First-principles data

DFT-PBEsol gives trigonal AuAgCl6 (space group P312) ([0001]–[1-100] shear strain: +2.25%) an elastic strain energy of 0.346 meV per atom and a shearing stress (τ) of 0.210 GPa.

DFT-r2SCAN predicts that tetragonal AlBP2 (space group P-4m2) (-0.5% (001) biaxial strain) has an elastic strain energy of 0.579 meV per atom and an average of the two in-plane principal stresses (tension taken as positive) of -1.118 GPa.